Computed values

NbOClBr2 (space group #5) | SevenNet-l3i5+D3(BJ) (machine-learned potential) | softest optical mode frequency at q = 0 (negative if unstable): 29.57 cm⁻¹
lithium beryllium arsenide (LiBeAs) (space group #194) | PBEsol | softest optical mode frequency at q = 0 (negative if unstable): 77.58 cm⁻¹ | mean high-frequency relative permittivity: 11.78 | mean phonon thermal conductivity κ_ph at a temperature of 300 K: 4.684 W/(m K) | 300 K lattice thermal conductivity (LTC) transverse to the c axis: 6.250 W/(m K) | mean phonon thermal conductivity κ_ph at room temperature, excluding phonon-isotope scattering: 4.696 W/(m K) | long-wavelength refractive index n_∞ averaged over polarisation directions: 3.432
strontium palladium selenide (Sr2PdSe) (space group #166) | PET-OMat-S (machine-learned potential) | softest optical mode frequency at q = 0 (negative if unstable): 77.44 cm⁻¹ | mean phonon thermal conductivity κ_ph at a temperature of 300 K: 2.302 W/(m K) | 300 K lattice thermal conductivity (LTC) transverse to the c axis: 2.110 W/(m K) | phonon thermal conductivity along the c-axis at room temperature: 2.686 W/(m K) | mean phonon thermal conductivity κ_ph at room temperature, excluding phonon-isotope scattering: 2.333 W/(m K)
β1-Ni3Si, +6.75% shear strain between [110] and [001] | HSE06 | softest optical mode frequency at q = 0 (negative if unstable): 167.5 cm⁻¹
NiWF6 (space group R-3) | PBEsol | softest optical mode frequency at q = 0 (negative if unstable): 112.8 cm⁻¹
BeOsSn intermetallic (space group #107) | N12 | softest optical mode frequency at q = 0 (negative if unstable): 124.7 cm⁻¹
Pd2MgCu3 intermetallic (space group #123) | r²SCAN | softest optical mode frequency at q = 0 (negative if unstable): 96.95 cm⁻¹
NbWMo4 intermetallic (space group #65) | HSE06 | softest optical mode frequency at q = 0 (negative if unstable): 160.9 cm⁻¹
MgPd2Ga (space group Cmcm) | PBEsol | softest optical mode frequency at q = 0 (negative if unstable): 64.29 cm⁻¹ | electron-phonon coupling constant λ: 0.485 | average distance an electron travels between collisions at room temperature: 9.201 nm
Ti3Cu intermetallic (space group #223) | BEEF-vdW | softest optical mode frequency at q = 0 (negative if unstable): 120.7 cm⁻¹
Cu2Co2PtNi intermetallic (space group #123), +0.5% biaxial strain in the (001) plane | r²SCAN | softest optical mode frequency at q = 0 (negative if unstable): 79.36 cm⁻¹
cesium gold phosphide (Cs3Au3P2) (space group #166), +0.75% uniaxial strain along [11-20] | r²SCAN | softest optical mode frequency at q = 0 (negative if unstable): 32.89 cm⁻¹